First-principles data

compound; symmetry; case; functional; result
CdIn2SnP4; I-4; -; r2SCAN+rVV10; net magnetic moment μ 0.00 Bohr magnetons per atom
Lu3HfV4O12; P2_1/m; -; DFT (r2SCAN); K0 192 GPa
NaMg2AlTe4; P-42m; -; r2SCAN+rVV10; V/N 33.4 Å³/atom
Ra5PS3; P2_1/m; -; r2SCAN+rVV10; V/N 40.4 Å³/atom
RhBi; P4/nmm; -; optB86b-vdW; net magnetic moment μ 0.00 Bohr magnetons per atom
Zn19Ge(CN2)20; P1; (111) facet; DFT (r2SCAN); γ_surf 0.38 J m⁻²
CaCdZnAs2; P3m1; -; G₀W₀@r2SCAN (with r2SCAN's spin-orbit coupling added); "calculated direct QP gap (G₀W₀+SOC) 1.00 eV; calculated offset of the smallest direct gap above the band gap in G0W0 with SOC 0.00 eV"
RbCu2TaTe4; Ama2; -; r2SCAN+rVV10; K0 24 GPa